Computed values

With r2SCAN, we obtain for monoclinic Ru7Al3 (space group C2/m, no. 12) (at 4 GPa) an atomic volume of 13.4 Å³/atom.

With PBEsol, we obtain for FeCo2NiPd (space group P-1) (P-1 order with 60% unlike pairs) an atomic volume of 11.5 Å³/atom.